Calculated properties

Task: estimate the HSE06@PBE result for BNO$_4$ in #4 (15 GPa).
Answer: calculated direct band gap 8.552 eV

Q: What does PBE0 give for alpha-CsCl (+1.5% (001) biaxial strain, out-of-plane dimension fixed)?
A: The calculated E$_{gap}$ is 6.91 eV.
When unstrained CsCl (Pm-3m) is measured, the band gap is 8.2 eV.

Q: What does DFT (r2SCAN) give for ordered In$_{0.5}$Ga$_{0.25}$Al$_{0.25}$As in #8?
A: The volume is 25.5 A^3/atom.

Q: What does DFT (PBEsol) give for TlAgNiF$_4$ in #107?
A: The harmonic mean of the directional hole effective masses is 1.343 m0 and the maximum local spin moment is 1.680 Bohr magnetons.

Q: What does DFT (PBE) give for Mg4Al6O12S in I-43m?
A: The ν$_{VRH}$ is 0.316, the longitudinal sound speed in the polycrystalline material is 7.914 km s⁻¹, the S-wave velocity of the polycrystalline material is 4.103 km s⁻¹ and the Debye characteristic temperature from elastic data is 568.3 K.

Q: What does DFT (PBEsol) give for InCrV$_2$O$_8$ in #12 (biaxial ε$_∥$ = -1%, (001) plane)?
A: The volume is 12.3 A^3/atom.

Q: What does DFT (PBEsol) give for NbVN$_2$ in #25?
A: The longest Nb bond length in the first coordination shell is 2.236 Å.

Task: estimate the r2SCAN+rVV10 result for PbS in #63 (remark: doubtful: it includes the strain energy of another functional's geometry).
Answer: E$_{form}$ -0.72 eV/atom
Experiment gives PbS (Fm-3m) a formation enthalpy of -100.4 kJ/mol (298 K).